{"formula": "phosphosilicate glass with one P to eight Si (modelled as Si32P4O74)", "case": "reaction P-O + HCl → P-Cl + H-O of one molecule with one P-O bond, at one 1.6 Å bond picked for a low transition state, with the attacked P bonded to 4 O, and the leaving O to 2 P at an angle of 133° to the bond, with the molecule beside it, before it reacts", "xc": "r2SCAN+rVV10", "remark": "the glass is a bond-switching model", "interatomic distance from the attacked P center to the leaving-group O [Å]": 1.58, "internuclear distance r between the attacked phosphorus and the chlorine of the attacking molecule [Å]": 3.43, "interatomic distance between the reacting molecule's Cl and the migrating H [Å]": 1.36, "O(leaving)–H(transferred) distance [Å]": 2.82}
{"formula": "BPSG oxide with atomic ratios B/Si = 3/14 and P/Si = 2/14 (simulation cell Si28B6P4O75)", "case": "reaction P-O + HF → P-F + H-O of one molecule with one P-O bond, at one 1.56 Å bond picked as typical, with the attacked P bonded to 4 O, and the leaving O to 1 P and 1 Si at an angle of 151° to the bond, in the product", "xc": "r2SCAN+rVV10", "remark": "the glass is a bond-switching model", "interatomic distance from the attacked P center to the leaving-group O [Å]": 3.57, "internuclear distance r between the attacked phosphorus and the fluorine of the attacking molecule [Å]": 1.55, "interatomic distance between the reacting molecule's F and the migrating H [Å]": 3.95, "O(leaving)–H(transferred) distance [Å]": 0.99}